revPBE run on TaPtSi₂ [No. 31], (100) slab, film thickness 3.5 Å finished: WF = 4.34 eV
PBE run on ZrTe5, neutral Zr vacancy in a sheet, 36-atom cell finished: WF = 4.89 eV
PBEsol run on NbMoN₂ [No. 187], (112̄0) slab, film thickness 5.9 Å finished: WF = 4.06 eV
PBEsol run on TiN, (001) slab, film thickness 8.4 Å finished: WF = 2.83 eV [lab value: TiN (Fm-3m): work function = 3.75 eV]